Calculated properties

Vac(Zn)⁰ in LaPt2Zn4 [P42/mnm, #136] was studied in r2SCAN, where its change in net magnetic moment per vacancy equals 0.00 μ_B.
Vac(Pt)⁰ in Pt3Ga7 [Im-3m, #229] was studied in r2SCAN, where its change in net magnetic moment per vacancy equals 0.00 μ_B.
Within r2SCAN, Vac(Al)⁰ in Al17O21N3 [P1, #1] is found to have a change in net magnetic moment per vacancy of 1 μ_B.
A neutral Ba vacancy in LiBaSb [P63/mmc] was studied in r²SCAN+rVV10, where its change in net magnetic moment per vacancy equals 0.00 μ_B.
Vac(N)⁰ in dihafnium nitride [Pnnm, #58] was studied in r2SCAN, where its change in net magnetic moment per vacancy equals 0.00 μ_B.
A neutral Cu vacancy in Cu3Au4Al [I4/mmm] was studied in r2SCAN, where its change in net magnetic moment per vacancy equals 0.00 μ_B.
Within r2SCAN, Vac(N)⁰ in Ti4SiN2 [P63/mmc, #194] is found to have a change in net magnetic moment per vacancy of 0.00 μ_B.
Within r²SCAN+U, Vac(O)⁰ in huanzalaite (magnesium tungstate) is found to have a change in net magnetic moment per vacancy of 0.00 μ_B.
Within r2SCAN, a neutral Ni vacancy in Ni5Pt2 [C2/m] is found to have a change in net magnetic moment per vacancy of -0.47 μ_B.
Within r2SCAN, Vac(Sc)⁰ in ScZr12In3 [P4/mmm, #123] is found to have a change in net magnetic moment per vacancy of 0.00 μ_B.
Vac(O)⁰ in Ba2Nb15O32 [R-3, #148] was studied in r2SCAN, where its change in net magnetic moment per vacancy equals 1.23 μ_B.
Within r2SCAN, Vac(Zn)⁰ in β-NaFeO2-type zinc germanium nitride is found to have a change in net magnetic moment per vacancy of 2 μ_B.
Within r²SCAN+rVV10, Vac(Se)⁰ in As2TeSe2 [P21/c, #14] is found to have a change in net magnetic moment per vacancy of 0.00 μ_B.
Within HSE06, a neutral O vacancy in Ga2GeO5 [Pnnm] is found to have a change in net magnetic moment per vacancy of 0.00 μ_B.
Within r2SCAN, Vac(Ag)⁰ in AgMg2GaTe4 [I-42m, #121] is found to have a change in net magnetic moment per vacancy of 0.00 μ_B.
Vac(Mg)⁰ in MgIr2Si [P4/mmm, #123] was studied in r2SCAN, where its change in net magnetic moment per vacancy equals 0.00 μ_B.
Vac(Bi)⁰ in Ag2BiSbSe4 [I-4m2, #119] was studied in r²SCAN+rVV10, where its change in net magnetic moment per vacancy equals 0.00 μ_B.
Within r²SCAN+rVV10, a neutral Sb vacancy in hexagonal GeSb4Te7 [P-3m1] is found to have a change in net magnetic moment per vacancy of 0.00 μ_B.
Within r2SCAN, Va(Sc)⁰ in zircon-type scandium vanadate [I41/amd, #141] is found to have a change in net magnetic moment per vacancy of 1 μ_B.
Within r²SCAN+rVV10, Vac(Cd)⁰ in CdBe4Te5 [I-4m2, #119] is found to have a change in net magnetic moment per vacancy of 0.00 μ_B.
Vac(Pr)⁰ in LiPr2Ir2 [Immm, #71] was studied in r2SCAN (remark: 4f moments left out), where its change in net magnetic moment per vacancy equals 0.00 μ_B.
Vac(Ir)⁰ in MnP-type iridium monosilicide was studied in r2SCAN, where its change in net magnetic moment per vacancy equals 0.00 μ_B.
Within r²SCAN+rVV10, Vac(Cu)⁰ in chalcopyrite copper gallium sulfide [I-42d, #122] is found to have a change in net magnetic moment per vacancy of 0.00 μ_B.
Vac(N)⁰ in Y2ScN3 [P-3m1, #164] was studied in r2SCAN, where its change in net magnetic moment per vacancy equals 0.00 μ_B.